Simulation summary

compound	symmetry	case	theory	E_vac − E_CBM [eV]
trigonal Ga2AlAs3	P3m1	(11-20) slab, 8.0 Å thick film	DFT (r2SCAN)	4.0
ScAlN2	P3m1	(11-20) surface, 10.0 Å film	hybrid DFT (HSE06)	1.7